Calculated properties

AlSbO₄ (No. 14) (using the ScSbO₄ cell parameters) was studied in DFT-PBEsol (remark: without LO-TO splitting), where its highest phonon wavenumber at q = 0 (without LO–TO splitting) equals 655 1/cm.
Within DFT-PBEsol, ordered CaSnAs₀.₅P₀.₅ (No. 99) is found to have a bulk resistivity × MFP, basal plane of 18.78 10⁻¹⁶ Ω m², a ρλ figure of merit for c-axis transport of 69.70 10⁻¹⁶ Ω m², a Hill-averaged Poisson ratio of 0.259, a polycrystalline longitudinal elastic wave velocity vl of 4.327 km s⁻¹, a polycrystalline shear wave velocity of 2.469 km s⁻¹ and a ΘD (elastic) of 277.1 K.
GdCo₃Pt₂ (No. 191) was studied in DFT-HSE06, where its magnetic moment per atom equals 2.30 μB per atom.
Within DFT (LDA), Ba₃PtO₄ (No. 139) (-1% (001) biaxial strain) is found to have an atomic volume of 17.0 Å³ per atom.